First-principles data

Task: estimate the DFT-LDA result for MgHgZn6S4Se4 (Fmm2).
Answer: calculated band-gap energy 0.98 eV

Q: What does PBEsol+DMFT give for a (110)-cut slab of MoO2 (~10 Å thick)?
A: The calculated band-gap energy is 0.00 eV.

Task: estimate the HSE06 hybrid DFT result for Ca2Mg3La (P4/mmm).
Answer: calculated band-gap energy 0.00 eV

Q: What does N12-SX give for the (010) surface of LiCNS (Pnma) (3.6 Å film)?
A: The calculated band-gap energy is 5.82 eV.